Computed values

## LuAlSi in Cmcm, (010) top surface, current along [100], single crystal with fully diffuse surfaces
r2SCAN + a Boltzmann size-effect model results
remark: not checked against measurements; its bulk resistivity comes from a calculation that missed its lab check
line resistivity at 295 K (5 nm CD, aspect ratio 1): 30.3 μΩ·cm
line resistivity at 295 K (10 nm CD, aspect ratio 1): 20.5 μΩ·cm
line resistivity at 295 K (20 nm CD, aspect ratio 1): 15.4 μΩ·cm

## CaNiIn₄ in Cmcm, orthorhombic, grain-boundary-free, perfectly rough surfaces (p = 0), orientationally averaged
RPBE + a Boltzmann size-effect model results
remark: not checked against measurements; its bulk resistivity comes from a calculation that missed its lab check
line resistivity at 295 K (5 nm CD, aspect ratio 1): 51.8 μΩ·cm
line resistivity at 295 K (10 nm CD, aspect ratio 1): 34.5 μΩ·cm
line resistivity at 295 K (20 nm CD, aspect ratio 1): 25.8 μΩ·cm
line resistivity at 295 K (50 nm CD, aspect ratio 1): 20.7 μΩ·cm

## tetragonal molybdenum monoboride, (101) surface orientation, [010] transport direction, no grain boundaries, purely diffuse surface scattering
r2SCAN + a Boltzmann size-effect model results
remark: not checked against measurements; its bulk resistivity comes from a calculation that missed its lab check
line resistivity at 295 K (5 nm CD, aspect ratio 1): 30.2 μΩ·cm
line resistivity at 295 K (10 nm CD, aspect ratio 1): 21.0 μΩ·cm
line resistivity at 295 K (20 nm CD, aspect ratio 1): 16.3 μΩ·cm

## monoclinic CoGe in C2/m, (010) top surface, current along [001], single crystal with fully diffuse surfaces
r2SCAN + a Boltzmann size-effect model results
remark: not checked against measurements; its bulk resistivity comes from a calculation that missed its lab check
line resistivity at 295 K (5 nm CD, aspect ratio 1): 71.3 μΩ·cm
line resistivity at 295 K (10 nm CD, aspect ratio 1): 55.4 μΩ·cm
line resistivity at 295 K (20 nm CD, aspect ratio 1): 46.4 μΩ·cm

## Ta₃B₄ in Immm, orthorhombic, (011) surface orientation, [100] transport direction, no grain boundaries, purely diffuse surface scattering
r2SCAN + a Boltzmann size-effect model results
remark: not checked against measurements; its bulk resistivity comes from a calculation that missed its lab check
line resistivity at 295 K (5 nm CD, aspect ratio 1): 24.7 μΩ·cm
line resistivity at 295 K (10 nm CD, aspect ratio 1): 15.9 μΩ·cm
line resistivity at 295 K (20 nm CD, aspect ratio 1): 11.6 μΩ·cm

## ScPtGa in Pnma, orthorhombic, (010) surface orientation, [100] transport direction, no grain boundaries, purely diffuse surface scattering
r2SCAN + a Boltzmann size-effect model results
remark: not checked against measurements; its bulk resistivity comes from a calculation that missed its lab check
line resistivity at 295 K (5 nm CD, aspect ratio 1): 34.2 μΩ·cm
line resistivity at 295 K (10 nm CD, aspect ratio 1): 28.0 μΩ·cm
line resistivity at 295 K (20 nm CD, aspect ratio 1): 24.9 μΩ·cm

## Ni₃Sn₄ in C2/m, monoclinic, (100) surface orientation, [010] transport direction, no grain boundaries, purely diffuse surface scattering
r2SCAN + a Boltzmann size-effect model results
remark: not checked against measurements; its bulk resistivity comes from a calculation that missed its lab check
line resistivity at 295 K (5 nm CD, aspect ratio 1): 27.7 μΩ·cm
line resistivity at 295 K (10 nm CD, aspect ratio 1): 18.4 μΩ·cm
line resistivity at 295 K (20 nm CD, aspect ratio 1): 13.6 μΩ·cm